HfSeTe (P3m1)
functional: rVV10
lowest Γ-point phonon frequency excluding acoustic modes (imaginary reported as negative): 78.46 cm^-1

rhombohedral CsRb₂LuI₆ (No. 146)
functional: SOGGA
lowest Γ-point phonon frequency excluding acoustic modes (imaginary reported as negative): 24.15 cm^-1
average ε_∞: 3.134
long-wavelength index of refraction (isotropic average): 1.770
birefringence Δn (n_e − n_o): -0.001